{"compound": "GeP", "system": "tellurium-for-phosphorus substitution (Te_P) (site 1 of 3) in a sheet, 1 in 18", "method": "DFT (LDA)", "remark": "doubtful", "ΔE_sub [eV]": 0.9}
{"compound": "Al2NiCo", "space_group": "Pmma, orthorhombic", "system": "(1 0 0) surface, 4.0 Å film", "method": "MEAM (force field)", "surface energy per unit area [J m⁻²]": 1.5}
{"compound": "SrCsBr3", "space_group": "Cm, monoclinic", "method": "LAK", "average volume per atom [Å³ per atom]": 43}
{"compound": "BiSb3Se3Te3", "space_group": "Cm, monoclinic", "system": "neutral antimony vacancy (V_Sb) (site 1 of 3), 30-atom cell", "method": "PBE+D3(BJ)", "mean radial shift ⟨Δr⟩ of the defect's first neighbours (negative if inward) [Å]": 0.102, "maximum atomic displacement in the host lattice [Å]": 0.258}
{"compound": "Sn2GeZnO4", "space_group": "Pm", "method": "MS2", "computed band gap Eg [eV]": 0.3}
{"compound": "Nb3ZrC2N2", "space_group": "P3m1, trigonal", "system": "neutral interstitial hydrogen (H_i), 32-atom cell, from the pure elements", "method": "DFT (r2SCAN)", "energy of formation [eV]": 0.8}
{"compound": "ordered InP0.6As0.4", "space_group": "R3m, rhombohedral", "system": "(11-20) surface, 8.4 Å film", "method": "PET-OMat-S (machine-learned potential)", "surface energy per unit area [J m⁻²]": 0.5}
{"compound": "L10 FeNi", "system": "(1 1 0) surface, 7.0 Å film", "method": "DFT-PBEsol", "magnetic moment [μ_B/atom]": 1.7}
{"compound": "HfO2", "space_group": "P21212, orthorhombic", "system": "(0 1 0) surface, 10.3 Å film", "method": "HSEsol", "electron affinity [eV]": 1.6, "expt.": "HfO2 (phase not stated): electron affinity 2.5 eV"}
{"compound": "Bi2O2Te", "space_group": "I4/mmm", "system": "(101) surface, 7.6 Å film", "method": "DFT-PBEsol", "computed min. direct gap [eV]": 1.095}
{"compound": "zinc blende TiC", "space_group": "F-43m, cubic", "system": "(1 1 0) surface, 11.7 Å film", "method": "DFT-PBEsol", "remark": "doubtful: the gap is so narrow that the bands may be crossed or inverted", "computed min. direct gap [eV]": 0.313}
{"compound": "ordered NaCl0.8Br0.2", "space_group": "R-3m, rhombohedral", "system": "(11-20) surface, 4.0 Å film", "method": "DFT-PBEsol", "mean NN distance [Å]": 2.651, "geometric slab thickness excluding atomic radii [Å]": 2.450, "shortest interatomic distance d_min [Å]": 2.633}
{"compound": "TiS3", "system": "atomically thin sheet", "method": "DFT (LDA)", "VBM depth below vacuum [eV]": 5.4}
{"compound": "SnAg2BaS4", "space_group": "I222, orthorhombic", "system": "(0 0 1) surface, 8.3 Å film", "method": "PBEsol+D3(BJ)", "VBM depth below vacuum [eV]": 5.3}
{"compound": "ordered YSc0.5In0.5N2", "space_group": "P4mm, tetragonal", "method": "DFT-PBEsol", "directionally averaged hole effective mass (harmonic mean) [m_e]": 0.368, "polycrystalline shear modulus in the Voigt-Reuss-Hill approximation [GPa]": 106.9, "Young's modulus (Voigt–Reuss–Hill average) [GPa]": 266.4, "C11 [GPa]": 336.0, "C12 [GPa]": 74.55}
{"compound": "NbGaS2Se2", "space_group": "Pm, monoclinic", "method": "r²SCAN+D3(BJ)", "computed band gap Eg [eV]": 0.2}